At the DFT-r2SCAN level, Tm₃Pt₂Ga₉ (Immm) shows a Tm 5d orbital occupancy per atom of 2.2, an occupied Tm 5d band center relative to the Fermi level of -2.82 eV, a Pt 5d orbital occupancy per atom of 8.9, an occupied Pt 5d band center relative to the Fermi level of -4.03 eV, a Ga 4s orbital occupancy per atom of 1.0 and an occupied Ga 4s band center relative to the Fermi level of -7.19 eV.

According to DFT-r2SCAN, Ni6GeS2 (I4mm) has a Ni 3d orbital occupancy per atom of 8.9, an occupied Ni 3d band center relative to the Fermi level of -2.22 eV, a Ge 4s orbital occupancy per atom of 1.5, an occupied Ge 4s band center relative to the Fermi level of -10.36 eV, a Ge 4p orbital occupancy per atom of 3.1 and an occupied Ge 4p band center relative to the Fermi level of -5.19 eV.

At the r2SCAN+rVV10 level, Cs₈AuBr₃ (R3̄m) shows a Cs 5p orbital occupancy per atom of 6.0, an occupied Cs 5p band center relative to the Fermi level of -11.05 eV, an Au 5d orbital occupancy per atom of 10, an occupied Au 5d band center relative to the Fermi level of -4.42 eV, a Br 4p orbital occupancy per atom of 5.8 and an occupied Br 4p band center relative to the Fermi level of -4.98 eV.

According to r2SCAN+rVV10, KNbOBr₂Cl₂ (C2) has a Br 4p orbital occupancy per atom of 5.3, a bromine 4p band centre (filled states only, valence band top at zero) of -1.14 eV, a Cl 3p orbital occupancy per atom of 5.4 and a chlorine 3p band centre (filled states only, valence band top at zero) of -1.89 eV.

According to DFT-r2SCAN, Rb₄PbO₃ (Pbca) has a Rb 4p orbital occupancy per atom of 5.9, a rubidium 4p band centre (filled states only, valence band top at zero) of -10.98 eV, a Pb 6s orbital occupancy per atom of 1.5, a lead 6s band centre (filled states only, valence band top at zero) of -6.53 eV, a Pb 6p orbital occupancy per atom of 1.5 and a lead 6p band centre (filled states only, valence band top at zero) of -1.86 eV.

According to r2SCAN+rVV10, CsLuFeSe3 (P21/m) has a Cs 5p orbital occupancy per atom of 6.0, a cesium 5p band centre (filled states only, valence band top at zero) of -8.84 eV, a Lu 5d orbital occupancy per atom of 1.9, a Lu 4f orbital occupancy per atom of 14, a lutetium 4f band centre (filled states only, valence band top at zero) of -4.77 eV and a Fe 3d orbital occupancy per atom of 6.4.

According to DFT-r2SCAN, MnRhGe (Pnma) has a Mn 3d orbital occupancy per atom of 5.5, an occupied Mn 3d band center relative to the Fermi level of -3.16 eV, a Rh 4d orbital occupancy per atom of 8.4, an occupied Rh 4d band center relative to the Fermi level of -3.07 eV, a Ge 4s orbital occupancy per atom of 1.4 and an occupied Ge 4s band center relative to the Fermi level of -9.74 eV.

According to DFT-r2SCAN, La2Ni (Cmcm) has a La 5d orbital occupancy per atom of 2.3, an occupied La 5d band center relative to the Fermi level of -1.43 eV, a La 4f orbital occupancy per atom of 0.2, an occupied La 4f band center relative to the Fermi level of -1.30 eV, a Ni 3d orbital occupancy per atom of 8.8 and an occupied Ni 3d band center relative to the Fermi level of -2.00 eV.

According to DFT-r2SCAN, Heusler Co₂TiGe has a Ge 4p orbital occupancy per atom of 3.3 and an occupied Ge 4p band center relative to the Fermi level of -4.54 eV.

At the r2SCAN+rVV10 level, C₄H₈N₂O₅ (Pnma) shows a C 2p orbital occupancy per atom of 2.2, a carbon 2p band centre (filled states only, valence band top at zero) of -5.59 eV, a H 1s orbital occupancy per atom of 0.5, a hydrogen 1s band centre (filled states only, valence band top at zero) of -6.13 eV, an O 2p orbital occupancy per atom of 4.8 and an oxygen 2p band centre (filled states only, valence band top at zero) of -2.85 eV.

At the r2SCAN+rVV10 level, C₈H₁₂ClN₃O₃S (P2₁) shows a N 2p orbital occupancy per atom of 3.4, a nitrogen 2p band centre (filled states only, valence band top at zero) of -6.01 eV, a S 3p orbital occupancy per atom of 4.0, a sulfur 3p band centre (filled states only, valence band top at zero) of -2.13 eV, a Cl 3p orbital occupancy per atom of 5.7 and a chlorine 3p band centre (filled states only, valence band top at zero) of -0.97 eV.

According to r2SCAN+rVV10, C₂₀H₂₆N₄O₆ (P1̄) has a C 2p orbital occupancy per atom of 2.7, a carbon 2p band centre (filled states only, valence band top at zero) of -4.55 eV, a H 1s orbital occupancy per atom of 0.6, a hydrogen 1s band centre (filled states only, valence band top at zero) of -5.74 eV, an O 2p orbital occupancy per atom of 4.7 and an oxygen 2p band centre (filled states only, valence band top at zero) of -2.70 eV.

At the DFT-r2SCAN level, ThAu2 (P6/mmm) shows a Th 6d orbital occupancy per atom of 3.0, an occupied Th 6d band center relative to the Fermi level of -2.72 eV, a Th 5f orbital occupancy per atom of 0.5, an occupied Th 5f band center relative to the Fermi level of -2.15 eV, an Au 5d orbital occupancy per atom of 9.5 and an occupied Au 5d band center relative to the Fermi level of -4.90 eV.

According to DFT-r2SCAN, Mo₅B₃ (I4/mcm) has a Mo 4d orbital occupancy per atom of 5.1, an occupied Mo 4d band center relative to the Fermi level of -3.50 eV, a B 2p orbital occupancy per atom of 2.5 and an occupied B 2p band center relative to the Fermi level of -4.40 eV.

At the DFT-r2SCAN level, Y₃Ga₃AlGe₂ (P6̄2m) shows an Y 4d orbital occupancy per atom of 2.2, an occupied Y 4d band center relative to the Fermi level of -2.78 eV, a Ga 4s orbital occupancy per atom of 1.1, an occupied Ga 4s band center relative to the Fermi level of -6.76 eV, a Ga 4p orbital occupancy per atom of 2.1 and an occupied Ga 4p band center relative to the Fermi level of -3.82 eV.

At the DFT-r2SCAN level, MnCuAuZn (F4̄3m) shows a Zn 3d orbital occupancy per atom of 10 and an occupied Zn 3d band center relative to the Fermi level of -7.67 eV.

At the DFT-r2SCAN level, NiZnSb₂ (P3̄m1) shows a Sb 5p orbital occupancy per atom of 3.6 and an occupied Sb 5p band center relative to the Fermi level of -3.88 eV.

At the r2SCAN+rVV10 level, C₁₃H₁₄CdCl₂N₂ (P2/c) shows a N 2p orbital occupancy per atom of 4.0, a nitrogen 2p band centre (filled states only, valence band top at zero) of -6.28 eV, a H 1s orbital occupancy per atom of 0.6, a hydrogen 1s band centre (filled states only, valence band top at zero) of -6.32 eV, a Cd 4d orbital occupancy per atom of 10 and a cadmium 4d band centre (filled states only, valence band top at zero) of -7.62 eV.

At the DFT-r2SCAN level, MnPd₃Ag₂ (Cmmm) shows a Mn 3d orbital occupancy per atom of 5.4, an occupied Mn 3d band center relative to the Fermi level of -3.11 eV, a Pd 4d orbital occupancy per atom of 9.5, an occupied Pd 4d band center relative to the Fermi level of -2.38 eV, an Ag 4d orbital occupancy per atom of 9.8 and an occupied Ag 4d band center relative to the Fermi level of -4.40 eV.

At the r2SCAN+rVV10 level, MoSbOF₉ (P2₁/c) shows an O 2p orbital occupancy per atom of 4.3, an oxygen 2p band centre (filled states only, valence band top at zero) of -1.37 eV, a F 2p orbital occupancy per atom of 5.5 and a fluorine 2p band centre (filled states only, valence band top at zero) of -1.84 eV.

At the DFT-r2SCAN level, Sc2Pd (Fd-3m) shows a Sc 3d orbital occupancy per atom of 1.8, an occupied Sc 3d band center relative to the Fermi level of -1.49 eV, a Pd 4d orbital occupancy per atom of 9.3 and an occupied Pd 4d band center relative to the Fermi level of -3.67 eV.

At the r2SCAN+U level, RbUPuO₆ (C2/m) shows a Pu 6d orbital occupancy per atom of 1.5, a plutonium 6d band centre (filled states only, valence band top at zero) of -3.39 eV, a Pu 5f orbital occupancy per atom of 4.6, a plutonium 5f band centre (filled states only, valence band top at zero) of -1.81 eV, an O 2p orbital occupancy per atom of 4.6 and an oxygen 2p band centre (filled states only, valence band top at zero) of -2.45 eV.

At the DFT-r2SCAN level, MgCoZn2 (I4/mmm) shows a Co 3d orbital occupancy per atom of 8.1, an occupied Co 3d band center relative to the Fermi level of -1.91 eV, a Zn 3d orbital occupancy per atom of 10 and an occupied Zn 3d band center relative to the Fermi level of -7.47 eV.

At the r2SCAN+rVV10 level, RbBeBr₃ (C2/m) shows a Rb 4p orbital occupancy per atom of 6.0, a rubidium 4p band centre (filled states only, valence band top at zero) of -9.10 eV, a Br 4p orbital occupancy per atom of 5.4 and a bromine 4p band centre (filled states only, valence band top at zero) of -1.30 eV.

According to r2SCAN+rVV10, C₆H₁₆Br₄CuN₂ (P1̄) has a N 2p orbital occupancy per atom of 3.5, a nitrogen 2p band centre (filled states only, valence band top at zero) of -7.92 eV, a H 1s orbital occupancy per atom of 0.6, a hydrogen 1s band centre (filled states only, valence band top at zero) of -5.61 eV, a Cu 3d orbital occupancy per atom of 9.4 and a copper 3d band centre (filled states only, valence band top at zero) of -1.98 eV.

At the DFT-r2SCAN level, stannite-type Cu₂FeSnSe₄ shows a Sn 5p orbital occupancy per atom of 2.0, a Se 4p orbital occupancy per atom of 4.7 and a selenium 4p band centre (filled states only, valence band top at zero) of -3.78 eV.

According to DFT-r2SCAN, MgFe6Sn6 (P6/mmm) has a Fe 3d orbital occupancy per atom of 6.8, an occupied Fe 3d band center relative to the Fermi level of -2.88 eV, a Sn 5s orbital occupancy per atom of 1.5, an occupied Sn 5s band center relative to the Fermi level of -8.01 eV, a Sn 5p orbital occupancy per atom of 3.1 and an occupied Sn 5p band center relative to the Fermi level of -3.85 eV.

According to r2SCAN+rVV10, LaGaBi₂ (P4/mmm) has a La 5d orbital occupancy per atom of 2.2, a La 4f orbital occupancy per atom of 0.2, an occupied La 4f band center relative to the Fermi level of -1.26 eV, a Ga 4s orbital occupancy per atom of 1.5, an occupied Ga 4s band center relative to the Fermi level of -5.53 eV and a Ga 4p orbital occupancy per atom of 1.7.

According to r2SCAN+rVV10, ordered AuTe₀.₅S₀.₅ (Cm) has a S 3p orbital occupancy per atom of 4.6 and an occupied S 3p band center relative to the Fermi level of -3.56 eV.

At the DFT-r2SCAN level, SbP₄O₁₂ (P1̄) shows an O 2p orbital occupancy per atom of 4.9 and an oxygen 2p band centre (filled states only, valence band top at zero) of -3.97 eV.

According to r2SCAN+U, Eu2VO4 (C2/m) has a Eu 5d orbital occupancy per atom of 1.0, an occupied Eu 5d band center relative to the Fermi level of -4.62 eV, a Eu 4f orbital occupancy per atom of 6.6, an occupied Eu 4f band center relative to the Fermi level of -0.47 eV, a V 3d orbital occupancy per atom of 3.1 and an occupied V 3d band center relative to the Fermi level of -3.52 eV.

According to DFT-r2SCAN, YPtCuSi₂ (I4̄m2) has a Si 3p orbital occupancy per atom of 3.1 and an occupied Si 3p band center relative to the Fermi level of -3.97 eV.